Relaxed structures from a DFT study of a free-standing 3.02 nm thick (111) film of ScAl (Pm-3m); 31 atomic layers, both faces Al-terminated

They can include metastable forms, forms that only their symmetry keeps from distorting, and reference structures, such as a clean host or a free molecule. Many lattices were held, and may come from another functional.

A film (16 Al and 15 Sc atoms), relaxed in PBEsol:
31
Lattice="4.7708 0 0 2.3854 4.1317 0 0 0 44.2" pbc="T T F"
Al 0 0 7.769
Sc 2.385 1.377 8.581
Al 4.771 2.754 9.425
Sc 0 0 10.53
Al 2.385 1.377 11.488
Sc 4.771 2.754 12.427
Al 0 0 13.405
Sc 2.385 1.377 14.374
Al 4.771 2.754 15.336
Sc 0 0 16.305
Al 2.385 1.377 17.266
Sc 4.771 2.754 18.238
Al 0 0 19.2
Sc 2.385 1.377 20.166
Al 4.771 2.754 21.133
Sc 0 0 22.1
Al 2.385 1.377 23.067
Sc 4.771 2.754 24.034
Al 0 0 25
Sc 2.385 1.377 25.962
Al 4.771 2.754 26.934
Sc 0 0 27.895
Al 2.385 1.377 28.864
Sc 4.771 2.754 29.826
Al 0 0 30.795
Sc 2.385 1.377 31.773
Al 4.771 2.754 32.712
Sc 0 0 33.67
Al 2.385 1.377 34.775
Sc 4.771 2.754 35.619
Al 0 0 36.431

A film (16 Al and 15 Sc atoms), relaxed in r2SCAN:
31
Lattice="4.7708 0 0 2.3854 4.1317 0 0 0 44.2" pbc="T T F"
Al 0 0 7.64
Sc 2.385 1.377 8.413
Al 4.771 2.754 9.321
Sc 0 0 10.428
Al 2.385 1.377 11.377
Sc 4.771 2.754 12.348
Al 0 0 13.327
Sc 2.385 1.377 14.305
Al 4.771 2.754 15.279
Sc 0 0 16.252
Al 2.385 1.377 17.221
Sc 4.771 2.754 18.2
Al 0 0 19.178
Sc 2.385 1.377 20.146
Al 4.771 2.754 21.125
Sc 0 0 22.1
Al 2.385 1.377 23.075
Sc 4.771 2.754 24.054
Al 0 0 25.022
Sc 2.385 1.377 26
Al 4.771 2.754 26.979
Sc 0 0 27.948
Al 2.385 1.377 28.921
Sc 4.771 2.754 29.895
Al 0 0 30.873
Sc 2.385 1.377 31.852
Al 4.771 2.754 32.823
Sc 0 0 33.772
Al 2.385 1.377 34.879
Sc 4.771 2.754 35.787
Al 0 0 36.56
